Calculated properties

4H-ZnS, P63mc (form 2) before relaxation by PBE → energy relative to the P63mc (form 1) structure 0.67 meV/atom